loss of one H atom from adsorbed CHCHCHCHCH to the Rh(100) surface, leaving CHCHCCHCH* and H* by optB88-vdW//rev-vdW-DF2 (remark: not checked against measurements) → reaction energy E$_{rxn}$, non-interacting separate adsorbates -0.42 eV
dissociation of adsorbed CH$_2$CH into C$_2$H$_2$* and H* on Al-terminated ZrAl$_3$(110) (D0₂₃ structure) by RPBE//rev-vdW-DF2 (remark: not checked against measurements) → reaction energy E$_{rxn}$, non-interacting separate adsorbates 0.09 eV
transfer of one hydrogen atom from CH$_3$OH* to the surface, leaving CH$_3$O*, on Ir(111) initially covered with 1.9 Cp rings/nm², A = 1.61 nm² by rev-vdW-DF2 (remark: not checked against measurements; the layer has a lower arrangement that the search missed) → reaction energy E$_{rxn}$, non-interacting separate adsorbates -0.06 eV
the reaction CH3CHCH3* → CH3CCH3* + H* on Al/Cu-terminated θ-CuAl2(101) by rev-vdW-DF2 (remark: not checked against measurements) → reaction energy E$_{rxn}$, non-interacting separate adsorbates 0.63 eV